Calculated properties

| Formula | Space group | System | Functional | Magnetic moment per atom [μB/atom] |
|---|---|---|---|---|
| CaO8V4 | R-3m | - | vdW-DF | 0.43 |
| Fe5Pt3 | Im-3m | keeping the Fe5Co3 lattice | revTPSS | 1.89 |
| MnFe2Co2Ni7 | Amm2 | -3.6% biaxial strain in the (001) plane | PBEsol | 1.27 |
| Br3Ti | - | two-dimensional crystal, ε_xx = +1.5%, other strain components zero, x ∥ shortest lattice vector | PBE | 0.25 |